r2SCAN on HSE06 geometries run on diamond (C), Al_C-Be_C complex, charge +1, spin 1, about C3v symmetry, nucleus: Al with 1 Be at 1.94 Å and 6 C at 1.96 to 2.14 Å, part of the defect, 1.96 Å from the atom with the most spin finished: quadrupole coupling eQVzz/h of ²⁷Al = -6.52 MHz, net spin on the atom (in its Voronoi cell) = 0.077 electrons
r2SCAN on HSE06 geometries run on wurtzite AlN in P63mc, No. 186, Li_Al-v_N complex, charge -2, spin 1/2, about Cs symmetry, nucleus: Al with 3 N at 1.92 to 1.96 Å, 2.99 Å from the atom with the most spin, mean of 2 alike (remark: the sign means little, as η is near 1) finished: quadrupole coupling eQVzz/h of ²⁷Al = -4.79 MHz
PBEsol on HSE06 geometries run on θ-Al2O3 in C2/m, No. 12, Mg_Al-Si_Al complex, charge -1, spin 1/2, on the Al site with 4 O at a mean 1.77 Å and the Al site with 6 O at a mean 1.93 Å, about C1 symmetry, nucleus: Al with 6 O at 1.86 to 2.00 Å, 3.27 Å from the atom with the most spin (remark: this charge is never the stable one) finished: quadrupole coupling eQVzz/h of ²⁷Al = 2.83 MHz, net spin on the atom (in its Voronoi cell) = 0.012 electrons
DD-PBE0 on HSE06 geometries run on zircon-type HfSiO4, Al_Si-P_Si complex, charge +1, spin 1/2, about Cs symmetry, nucleus: Al with 4 O at 1.70 to 1.81 Å, part of the defect, 1.81 Å from the atom with the most spin (remark: the sign means little, as η is near 1) finished: quadrupole coupling eQVzz/h of ²⁷Al = 13.3 MHz